DFT results

r²SCAN+rVV10 run on shorted BaTiO₃ FeCAP (P4mm phase, (001) orientation) with RuO₂-terminated SrRuO₃(001) on both sides, single-domain BaO-terminated slab, 25 cation layers thick, cubic perovskite SrRuO₃ constrained to the slab's in-plane lattice, abrupt contacts (remark: not checked against measurements; sensitive to spin; a band edge is near the Fermi level in r2SCAN+rVV10, so carriers may spill into the film) finished: internal electric field along the film normal (positive along the polarization) = -1.9 MV/cm
RPBE run on Cl at the Σ11 (332)[1-10] symmetric tilt grain boundary in bcc Mo, 1.07 solute atoms per nm² (remark: the same calculation in r2SCAN missed its lab check) finished: E_seg at the most stable site (reference: most stable site in bulk Mo, negative = bound) = -1.46 eV
HSE06 on r²SCAN+rVV10 geometries run on Hf₀.₅Zr₀.₅O₂ in the tetragonal P42/nmc phase, coherent with the (011) plane of the polar phase at -3% biaxial strain, in its own most stable orientation, one SQS supercell (Hf₁₆Zr₁₆O₆₄) (remark: not checked against measurements; the tetragonal cell is distorted, and is tetragonal only on average) finished: calculated energy band gap = 5.89 eV
r²SCAN run on Cu (Fm-3m), H-O pair (interstitial H and interstitial O), 108-site supercell, 2.64 Å apart, sharing 2 host neighbours, H beside 6 Cu, O beside 6 Cu finished: relaxation volume change ΔV_rel on pairing = -0.1 Å3, maximum host-atom displacement = 0.20 Å, net Bader charge of hydrogen = -0.29 e, minimum H-Cu distance = 1.78 Å, net Bader charge of oxygen = -1.15 e, minimum O-Cu distance = 1.96 Å
ωB97M-V//ωB97X-D3(BJ) run on the gas-phase dissociative ionization e⁻ + CF3OCF=CF2 → CF3OCFCF + F⁺ + 2 e⁻, parent molecule: perfluoro(methyl vinyl ether) finished: thermodynamic threshold (T = 0 K) = 22.96 eV
CCSD(T)//ωB97X-D3(BJ) run on gas-phase reaction of Co(CH₂CHCH₂)(CO)₂ with HCl giving the oxidative-addition product CoH(CH₂CHCH₂)Cl(CO)₂ (remark: the same calculation in ωB97M-V missed its lab check on activation energies; a large T1 diagnostic; its basis overbinds saddles with such heavy atoms, so the barrier is probably too low) finished: Δ‡H at 298 K (singlet PES, referenced to separated reactants) = 17.6 kJ mol⁻¹
ωB97X-D3(BJ) run on gaseous BaI⁺, singlet, cation of: barium monoiodide (remark: the ion may have a lower form) finished: Hirshfeld atomic charge of Ba = 1.25 e, Hirshfeld atomic charge of I = -0.25 e
ωB97X-D3(BJ) run on gaseous InH3(CO)⁺, doublet, in loosely held pieces, cation of: carbonyltrihydridoindium finished: Hirshfeld atomic charge of In = 0.73 e, minimum Hirshfeld charge on a single H atom = -0.04 e, Hirshfeld charge of the most positive hydrogen atom = 0.14 e, Hirshfeld spin on In = 0.17, min. Hirshfeld spin on one H atom = 0.02, maximum Hirshfeld atomic spin population for H = 0.80
DD-PBE0 on HSE06 geometries run on 4H-silicon carbide, Cu(Si) defect, 4H polytype, charge 0, spin 3/2, on the hexagonal site of Si, about C3v symmetry, nucleus: Si with 4 C at 1.86 to 1.90 Å, 3.1 Å from the atom with the most spin, mean of 3 alike (remark: the isotropic part lacks core polarization) finished: Si-29 contact hyperfine constant = 3.71 MHz, silicon-29 dipolar hyperfine coupling constant (A∥ − A_iso)/2 = -0.61 MHz
ωB97X-D3(BJ) run on gaseous Hdmap, name: 1-dimethylamino-2-propanol finished: C-N bond length (min.) = 1.455 Å, longest C–N bond distance = 1.461 Å
r²SCAN+rVV10//rev-vdW-DF2 run on the reaction SiCl3CH2CHCH2* → CH2CHCH2* + SiCl3* on Si-terminated IrSi(011) (axes b < a < c) (remark: the same calculation in rev-vdW-DF2 missed its lab check) finished: energy barrier for the surface reaction from the adsorbed initial state = 1.61 eV, saddle-point energy with respect to the gaseous reactant = 0.01 eV
transition-state theory on rev-vdW-DF2//r²SCAN+rVV10 run on amorphous Si3N4 with 4.3 NH2 and 4.3 NH per nm², reaction [C2H3O2]* + Ru(EtCp)(dmpd) → dmpd* + [C2H3O2]Ru(EtCp) (Ru(EtCp)(dmpd) = (2,4-dimethylpentadienyl)(ethylcyclopentadienyl)ruthenium) at a full inhibitor layer of acetic acid (bound by AcOH + NH2* → C2H3O2* + NH3; 4.3 per nm²), 1.16 nm² cell, gas at 10 Pa (remark: not checked against measurements; from a constrained structure, not a true saddle; its edge-sharing tetrahedra may be unusually reactive; one patch of a glass that a learned potential made; the final products' energy is unknown; the slab has a lower form; with estimated vibrations) finished: log10 of the net rate per site in s⁻¹ at 150 °C, for this reaction in the absence of competing ones = -59.3, log10 of the net rate per site in s⁻¹ at 250 °C, for this reaction in the absence of competing ones = -48.1, log10 of the net rate per site in s⁻¹ at 350 °C, for this reaction in the absence of competing ones = -40.5
GGA-PBEsol run on amorphous SiO2 with 4.1 OH per nm², band of the antisymmetric deformation of CH3 bonded to Si (4 modes per cell) at the reacting site before the step O-H* + O-SiMe2(NMe2)* → (O)2SiMe2* + HNMe2 (earlier: SiMe2(NMe2)2 binds at O-H and loses NMe2 as HNMe2), 1.5 nm² cell (remark: not checked against measurements; one small patch, and a learned potential made the glass; rough, from few k-points) finished: absolute IR intensity A per cell (E ∥ surface, both directions summed) = 13 km/mol
RPBE//rev-vdW-DF2 run on atomic O coadsorbed with 2.0 preadsorbed CH₂CHCH₂ per nm² on Rh(111), surface cell area 1.01 nm² (remark: the same calculation in rev-vdW-DF2 missed its lab check on clean surfaces) finished: E_form using H₂O gas and H₂ gas as references = 0.59 eV, ΔΔE_ads vs. clean surface (positive = weaker binding) = -0.02 eV
optB88-vdW//rev-vdW-DF2 run on reaction Ti(CH3)(Cp)* → Ti(Cp)* + CH3* on Si-terminated C49-TiSi2(021) (axes a < c < b) (remark: this method puts whole depositions too far uphill) finished: reaction energy at infinite separation of the adsorbed species = -1.23 eV
ωB97M(2)//PBE0-D3(BJ) run on gas-phase reaction Al(tBu)3 + HF → Al(tBu)2F + isobutane finished: ΔH_rxn at 298 K = -222.2 kJ mol⁻¹
PBE0-D3(BJ)//ωB97X-D3(BJ) run on gaseous ScOBr, name: bromooxoscandium (remark: not checked against measurements) finished: vertical IE = 9.73 eV, adiabatic ionization energy (AIE) = 9.35 eV, vertical electron affinity EA_v = 1.31 eV, adiabatic electron affinity EA_ad = 1.42 eV, VDE of the anion = 1.49 eV
PBE0-D3(BJ)//ωB97X-D3(BJ) run on the gas-phase dissociative electron attachment e⁻ + Rh(OMe) → Rh + OCH3⁻ (remark: not checked against measurements; a ground state's spin is unsure; an atom's spin-orbit lowering may be too small) finished: thermodynamic threshold (T = 0 K) = 1.00 eV
r²SCAN-D4//PBE0-D3(BJ) run on gas-phase reaction MgCp2 + H2O → MgCp(OH) + CpH (remark: not checked against measurements; the saddle lies below the separated products; the barrier from the reactants' complex may be much higher) finished: enthalpy of activation, ΔH‡, at T = 298 K for a single step, with separated reactants as the zero of enthalpy = 9.0 kJ mol⁻¹
r²SCAN run on amorphous In-Ga-Zn oxide (In:Ga:Zn = 1:1:4), O atom (bonded to 1 In and 3 Zn; 2.98 Å from the defect) at an O vacancy holding two H (charge +2; as one H on metal and a hydroxyl; the missing O was bonded to 4 Zn; nearest metals Zn at 2.0 Å, Zn at 2.3 Å, Zn at 2.3 Å, Zn at 2.3 Å and Zn at 3.5 Å) (remark: such values missed their lab check; a learned potential made the glass) finished: electric quadrupole coupling constant C_Q of the O-17 nucleus = 2.68 MHz, quadrupole asymmetry parameter η = 0.45
HSE06 on r²SCAN geometries run on In-Ga-O in the amorphous phase (In:Ga at. ratio 3:1), O atom (bonded to 4 In; 2.96 Å from the defect) at interstitial H (charge +1; as a hydroxyl; nearest metals In at 2.4 Å, Ga at 2.7 Å, In at 2.7 Å, In at 2.8 Å and In at 2.9 Å) (remark: such values missed their lab check; a learned potential made the glass) finished: electric quadrupole coupling constant C_Q of the O-17 nucleus = -2.03 MHz
PBEsol ΔSCF on r²SCAN+rVV10 geometries run on hydrogen-passivated Si₀.₅Ge₀.₅(100)-2×1 surface (one H on each dimer atom), surface Si atom (bonded to H, Si and Ge, and to C of the adsorbate; level with the adsorbate-free surface's top heavy atom) beside reacted CF2 (inserted into a surface Ge-Si bond), coverage = 0.82/nm2 (remark: one random arrangement of the alloy; other products may be lower) finished: Si 2p3/2 core ionization energy (relative to the vacuum level of the surface with no adsorbate, calibrated using one experimental peak) = 104.41 eV, XPS chemical shift of Si 2p3/2 from the substrate component = 0.32 eV
B2GP-PLYP-D3(BJ)//ωB97X-D3(BJ) run on the gas-phase dissociative ionization e⁻ + ZnMe2(OMe2) → ZnMe2 + Me2O⁺ + 2 e⁻ (remark: not checked against measurements) finished: thermodynamic threshold (T = 0 K) = 10.07 eV
RPBE on rescaled rev-vdW-DF2 geometries run on inward diffusion of B at the Co/Si-terminated CoSi(100) surface, 1.3 B atoms/nm², from its most stable site on the surface to that up to 2.15 Å deep (remark: not checked against measurements; run without spin, though it may be magnetic) finished: ZPE-uncorrected overall barrier = 0.61 eV
rev-vdW-DF2 run on CuAl₂(001) surface reaction Al(CH₃)₂Cl* → Al(CH₃)₂* + Cl* (θ phase, Al-terminated slab, 21.9 at./nm² of preadsorbed Cu), surface cell area 1.46 nm² (remark: this method missed its lab check on clean surfaces' barriers; the surface itself rearranges; the layer rearranges into a lower form than its reference; an adsorbed state may be short-lived; the layer has a lower arrangement that the search missed; the barrier may be too high, as the path starts above the reactants' lowest state; counts from the reactant's rearranged layer; the top may be too high, as its layer is in a higher form than the reactant's; the layer is metastable) finished: Ea of the reverse step, with the products adsorbed apart as the reference = 0.88 eV
r²SCAN run on Al₇GaN₈ (Cm, no. 8), Ti(Ga) defect, alloy with ordered site occupancies (remark: the spin is unsure) finished: no. of unpaired e⁻ (charge +1) = 0.0, no. of unpaired e⁻ (charge 0) = 1, no. of unpaired e⁻ (charge -1) = 2, local magnetic moment on the Ti atom in charge state 0, within its PAW sphere = 0.84 μ_B, local magnetic moment on the Ti atom in charge state -1, within its PAW sphere = 1.48 μ_B
HSE run on alpha-alumina (R-3c, no. 167), C diffusing interstitially, path: the lowest for long-range travel, charge -2 (remark: not checked against measurements) finished: lowest principal value of the migration dipole tensor, P_saddle − ⟨P_ground⟩ with the ground state averaged over its orientations (positive when it dilates the lattice) = -9.1 eV, middle eigenvalue of ΔP = P_saddle − ⟨P_ground state⟩, with ⟨ ⟩ the average over orientations (positive for lattice expansion) = 7.0 eV, largest principal value of the saddle-point elastic dipole tensor relative to the orientationally averaged ground-state dipole tensor (positive for lattice expansion) = 17.7 eV
r²SCAN-D4//ωB97X-D3(BJ) run on gas-phase TiCl⁺ production via e⁻ + TiCl(NH₃) → TiCl⁺ + NH₃ + 2e⁻ (remark: not checked against measurements; a ground state's spin is unsure) finished: thermodynamic threshold (T = 0 K) = 8.31 eV
ωB97X-D3(BJ) run on the product complex of the gas-phase ligand exchange SiH2I2 + Al(CH3)3 → SiHI2CH3 + AlH(CH3)2, singlet finished: silicon–hydrogen distance for the bond that the reaction cleaves = 2.90 Å, Mayer bond order for the silicon–hydrogen bond that undergoes cleavage in the reaction = 0.05, aluminum–carbon distance for the bond that the reaction cleaves = 3.89 Å, Mayer bond order for the aluminum–carbon bond that undergoes cleavage in the reaction = 0.00, Si-C internuclear distance for the bond formed in going from reactants to products = 1.85 Å, bond order (Mayer) of the Si–C bond formed on going from reactants to products = 1.17
ωB97M-V/C-PCM//B3LYP-D4 run on the aqueous cleavage of the Si-H bond of SiF3-H by HF2⁻, 3 further explicit waters, etchant at 1 mol/L, associative path (remark: this method missed its lab check; the change with temperature is unreliable; rough, as its top isn't a saddle) finished: base-10 logarithm of the per-bond Eyring rate in s⁻¹ at 80 °C and an etchant concentration of 1 mol L⁻¹ = 6.4
r²SCAN+rVV10 run on otherwise H-covered Si(110), band of the Si-H stretch of SiH bonded to three Si (4 modes per cell) at the reacting site after the step SiHCl3(g) → SiCl3* + H* (at two bonded surface atoms (bare Si and bare Si)), 1.3 nm² cell (remark: the product may have lower forms) finished: harmonic vibrational frequency of the band's lowest mode = 2161 cm-1, harmonic wavenumber of the highest mode in the band = 2184 cm-1
a collision-limit estimate on ωB97M(2)//PBE0-D3(BJ) run on gas-phase reaction GeCl3(NEtMe) → GeCl3 + NEtMe (remark: not checked against measurements) finished: upper-bound log10 k(p→∞) at 200 °C, with k in s⁻¹ = -14.6, upper-bound log10 k(p→∞) at 300 °C, with k in s⁻¹ = -8.6, upper-bound log10 k(p→∞) at 400 °C, with k in s⁻¹ = -4.4